DFT results

## Bi2TiO5 (Pnma), (100) surface, ending in O over O and Bi, from the bulk band edges
hybrid DFT (HSE06) results
electron affinity: 2.94 eV

## AlGeO3 (P-31m), (0001) surface, ending in Ge over 3 O, from the bulk band edges
DFT (r2SCAN) results
electron affinity: 2.39 eV

## c-boron nitride, (110) surface plane, top layer half a plane of BN, then BN, from the bulk band edges
hybrid DFT (HSE06) results
electron affinity: 1.42 eV
lab value: BN (cubic, F-43m): electron affinity -0.3 eV

## Ga$_{3}$BN$_{4}$ (No. 8), (010) surface plane, top layer Ga$_{3}$BN$_{4}$, then Ga$_{3}$BN$_{4}$, from the bulk band edges
DFT (r2SCAN) results
electron affinity: 2.71 eV